crystal; case; method; remark; result
gaseous SiH2(nPr); name: dihydrido(propyl)silicon; ωB97X-D3(BJ); -; zero-point energy 2.991 eV
gaseous TaI4; name: tantalum tetraiodide; ωB97X-D3(BJ); -; "zero-point energy 0.069 eV; highest harmonic wavenumber 250 cm-1"
gaseous Zr(NH2)2(NMe2)2⁻; doublet, anion of: diamidobis(dimethylamido)zirconium; ωB97X-D3(BJ); "more diffuse functions might bind the anion more; the ion is at best metastable"; zero-point energy 5.651 eV
gaseous ReH2⁻; quintet, anion of: rhenium dihydride; ωB97X-D3(BJ); -; zero-point energy 0.241 eV